First-principles data

- Rb3B6O10Br in R3m, no. 160: DFT-r2SCAN ab-plane effective electron mass 0.49 m₀, c-axis electron effective mass 0.46 m₀
- Cr2MgO7 in P2_1, no. 4: DFT-r2SCAN me* at 6° from [101] 7.4 m₀, electron effective mass along b 8.7 m₀, me* at 7° from [10−1] 46 m₀
- RbAgH2 in I-42d: DFT-r2SCAN ab-plane effective electron mass 0.43 m₀, c-axis electron effective mass 0.39 m₀
- Ba2SnTe3 in C2/c: r2SCAN+rVV10 electron effective mass along b 0.13 m₀, me* at 10° from c 1.0 m₀, conduction-band effective mass 10° off the bc-plane normal 2.3 m₀
- Zr8Sc2O19 in P-4m2, no. 115: DFT-r2SCAN ab-plane effective electron mass 0.70 m₀
- geigerite Mn5(HAsO4)2(AsO4)2·10H2O: r2SCAN+U conduction-band effective mass 13° off the bc-plane normal 0.44 m₀, conduction-band effective mass at 10° to the b direction 0.51 m₀, electron mass 2° off the ab-plane normal 0.64 m₀
- CaSn2Se3 in P-3m1: r2SCAN+rVV10 ab-plane effective electron mass 0.19 m₀, c-axis electron effective mass 0.33 m₀
- Mg3(AsO4)2·8H2O in C2/m, no. 12: r2SCAN+rVV10 electron mass 16° off the ab-plane normal 0.47 m₀, electron effective mass me* at 16° from a 0.50 m₀, electron effective mass along b 0.51 m₀
- Cu6La2Sr2Ba2O13 in Fmm2, no. 42: DFT-r2SCAN electron effective mass along the a axis 0.60 m₀, electron effective mass along b 0.77 m₀, c-axis electron effective mass 21 m₀
- GaAs3O9 in Cc, no. 9: DFT-r2SCAN electron effective mass along b 0.47 m₀, electron effective mass me* at 12° from a 0.49 m₀, electron mass 12° off the ab-plane normal 0.52 m₀
- MnCoIO6 in P-31c, no. 163: r2SCAN+U ab-plane effective electron mass 0.76 m₀, c-axis electron effective mass 0.77 m₀
- ThPoS in Pnma: r2SCAN+rVV10 electron effective mass along b 0.76 m₀, electron effective mass along the a axis 0.96 m₀, c-axis electron effective mass 0.99 m₀
- GaK3Se3 in C2/m, no. 12: r2SCAN+rVV10 me* at 20° from [101] 0.27 m₀, electron effective mass along b 0.31 m₀, me* at 13° from [10−1] 0.35 m₀
- Cs2Cu3ZrF12 in R-3m: DFT-r2SCAN ab-plane effective electron mass 2.5 m₀
- Li4FeAsO6 in C2: r2SCAN+U electron effective mass along b 4.8 m₀, electron effective mass me* at 10° from a 11 m₀, electron mass 10° off the ab-plane normal 41 m₀
- Zr3InF15 in R-3c, no. 167: DFT-r2SCAN ab-plane effective electron mass 31 m₀, c-axis electron effective mass 4.3 m₀